formula & space group & method & volume [Å^3/atom] \\
\hline
magnesium hafnium oxide MgHfO3 & R32 & DFT (PBEsol) & 12.1 \\